Calculated properties

DLPNO-CCSD(T)/CBS//B3LYP-D4 plus ωB97M-V/SMD solvation predicts that Si-Si scission by H2F3⁻(aq) (Si model cluster: SiH2(SiH3)-SiH3) (associative pathway, 3 additional explicit waters, etchant concentration 1 mol/L) (remark: this method missed its lab check) has a Gibbs free energy barrier at 25 °C (largest rise from the reactants or any preceding minimum) of 117.5 kJ mol⁻¹ and a base-10 logarithm of the per-bond Eyring rate in s⁻¹ at 25 °C and an etchant concentration of 1 mol L⁻¹ of -7.8.